Task: estimate the r2SCAN result for amorphous Fe65B24Ni11 (remark: a learned potential made the glass).
Answer: density 7.40 g/cm³

Task: estimate the r2SCAN+rVV10 result for melt-quenched amorphous La₀.₄₁Ti₀.₃₂Hf₀.₂₇O₁.₇₉₅ (remark: a learned potential made the glass; this method failed its lab check; its conductivities tend to be low).
Answer: Allen-Feldman thermal conductivity (600 K) 0.900 W/(m K)